Simulation summary

crystal  symmetry  case  functional  remark  result  measured
SnO2  #227  -  r2SCAN  -  Poisson's ratio from the Hill-averaged bulk and shear moduli 0.245; longitudinal sound velocity vl (polycrystalline) 5.597 km s⁻¹; transverse wave speed cT in a polycrystalline solid 3.253 km s⁻¹; Debye temperature from elastic constants 436.7 K  SnO2 (P42/mnm): Poisson's ratio 0.29 (298 K), Debye temperature 570 K; SnO2 (cassiterite, P42/mnm): longitudinal speed of sound 6.95 km/s (mean value for mineral); SnO2 (rutile, P42/mnm): transverse speed of sound 3.84 km/s
TiNbN2  #123  +1.6% biaxial strain in the (001) plane  PBEsol  -  calculated band gap 0.0 eV  -
CaRh3Sn2  #191  -  r2SCAN  doubtful  electronic DOS in a window of about ±0.2 eV centered on the Fermi energy 0.358 states/eV per atom  -
Hg2GeSiAs4  #1  -  HSE06  -  calculated band gap 0.0 eV  -
Co8InSiAl6  #69  spins alternating (010) planes  r2SCAN  doubtful: it includes the strain energy of another functional's geometry  energy difference ΔE relative to the calculation started from ferromagnetic (FM) order -6.03 meV per Co atom  -
Ni8B3C  #89  +2.4% biaxial strain in the (110) plane, other dimensions held  SevenNet-l3i5 (machine-learned potential)  -  total energy per atom referenced to zero strain 15.62 meV atom⁻¹; average in-plane stress (σxx + σyy)/2 (tensile > 0) 11.08 GPa  -
CO2  Cmce  -  HSE06  -  calculated band gap 8.4 eV  -
Zn6S2Te3Se  #1  at 2 GPa  BEEF-vdW  -  harmonic mean of the directional hole effective masses 0.285 m_e  -
TaReTe4  #59  -  rev-vdW-DF2  -  cell volume per atom 26 Å^3/atom  -
Cs2GaInI6  #123  on the lattice of Cs2LuInI6  HSE06  -  calculated band gap 0.0 eV  -
LaFe2Zn2C  #123  on the lattice of LaRu2Zn2C  optB88-vdW  -  calculated band gap 0.0 eV  -
CS2  #166  -  HSE06+D3  -  calculated Eg^dir 4.272 eV; harmonic mean of the directional hole effective masses 1.301 m_e; Voigt–Reuss–Hill shear modulus 1.47 GPa; modulus of elasticity (Hill average) 3.94 GPa; C11 5.75 GPa; C12 3.89 GPa  -